Q: What does r2SCAN meta-GGA give for MgTiZn2 in P4/mmm, No. 123?
A: The mean Bader basin volume V_Bader of Mg is 6.2 Å^3, the mean Bader basin volume V_Bader of Ti is 12.4 Å^3 and the mean Bader basin volume V_Bader of Zn is 23.0 Å^3.

Q: What does r²SCAN shifted to the HSE06 gap give for O12P4Sn in Pbcn, No. 60?
A: The photon energy hν at the 1 per micron onset of direct absorption is 6.01 eV, the computed excess of the optical onset over the energy gap is 0.32 eV, the photon energy hν at the 10 per micron onset of direct absorption is 7.52 eV, the α_dir(589 nm) is 0.00 per μm and the ideal PCE at 0.5 μm absorber thickness (direct transitions only) is 0.0 %.

Q: What does r²SCAN+rVV10 give for C15H16Br2Cl2O4V in P2/c, No. 13?
A: The energy above hull (E_hull) is 239 meV atom⁻¹, the cohesive energy is 4.70 eV/atom and the density is 2.10 g cm⁻³.

Q: What does r2SCAN meta-GGA give for RbLiFeSe2 in I-4m2?
A: The volume is 25 Å3/atom.

Q: What does r2SCAN meta-GGA give for Sc3Ni2IrSn3 in P-62m?
A: The CIELAB lightness is 78, the CIELAB red-green coordinate a* is -5, the CIELAB b* (+ yellow, − blue) is 8 and the C* value in CIELAB color space is 10.

Task: estimate the r2SCAN meta-GGA result for AgMgSn in I4/mmm, No. 139.
Answer: interband part of Im ε(ω) at a photon energy of 3 eV 4.2 and interband part of Im ε(ω) at a photon energy of 5 eV 3.2

Q: What does r2SCAN meta-GGA give for C13H17BrCl2N2OPtS in P-1, No. 2?
A: The r²SCAN energy gap without spin-orbit interaction is 3.78 eV.

Q: What does r²SCAN + spin-orbit coupling give for Ba5Sb2OSe in P4/mmm?
A: The energy separation of the spin-split valence bands is 0.00 meV, the valence-band spin-splitting coefficient α is 0.00 eV Å, the conduction-electron spin splitting is 0.00 meV and the spin-splitting parameter α of the conduction band is 0.00 eV Å.

Task: estimate the r²SCAN+rVV10 result for C4H4N4O in P21/c, No. 14.
Answer: VB1–VB2 splitting 0.00 eV

Task: estimate the r2SCAN meta-GGA result for LaRuSn3 in Pm-3n, No. 223.
Answer: reflectance at 450 nm 48 %, reflectance at 550 nm 53 %, reflectance at 633 nm 57 % and reflectance at 650 nm 57 %

Task: estimate the r2SCAN meta-GGA result for PtSc8Zn2 in C2/m, No. 12.
Answer: mean Bader basin volume V_Bader of Sc 15.1 Å^3, mean Bader basin volume V_Bader of Pt 41.8 Å^3 and mean Bader basin volume V_Bader of Zn 35.3 Å^3

Task: estimate the r2SCAN meta-GGA result for CaRhP2O7 in Imma.
Answer: Fermi-level DOS projected onto Ca 3d orbitals (per eV per Ca atom) 0.005, Fermi-level DOS projected onto Rh 4d orbitals (per eV per Rh atom) 1.22, Fermi-level DOS projected onto P 3p orbitals (per eV per P atom) 0.003 and Fermi-level DOS projected onto O 2p orbitals (per eV per O atom) 0.043

Task: estimate the r2SCAN meta-GGA result for AlB2-type B2Hf.
Answer: average Bader charge of Hf 1.68 e and average Bader charge of B -0.84 e

Task: estimate the r2SCAN meta-GGA result for Ag2Au4Cu3 in C2/m, No. 12.
Answer: absorption cross section per particle volume (C_abs/V) for a small sphere immersed in water, 400 to 700 nm 32 μm²/μm³ and absorption cross section per particle volume (C_abs/V) for a small sphere immersed in water, 700 to 1350 nm 1.1 μm²/μm³

Task: estimate the r²SCAN+rVV10 result for NbVSe4 in P-6m2.
Answer: absolute value of the nuclear quadrupole coupling constant of vanadium 7.48 MHz and highest nuclear quadrupole resonance frequency of vanadium 1.60 MHz

Q: What does r2SCAN meta-GGA give for CuPt3Rh2 in P4/mmm, No. 123?
A: The average Bader charge of Rh is 0.21 e, the average Bader charge of Pt is -0.27 e and the average Bader charge of Cu is 0.38 e.